Computed values

PBEsol+SOC predicts that a Co(0001) slab [P6/mmm] (4.0 Å film) has an E<sub>surf</sub> of 3.1 J/m2. Experimentally, Co (phase not stated) has a mean surface energy of 2.282 J/m² (high temperature, printed temperature unit doubtful).

hybrid DFT (HSE06) gives a neutral B vacancy (site 4 of 4) in B6N5P [Pmm2] (48-atom cell) a calculated largest eigenvalue gap in the neighborhood of the Fermi level of 2.930 eV and a calculated ε(lowest unoccupied) − ε(highest occupied) of 0.000 eV.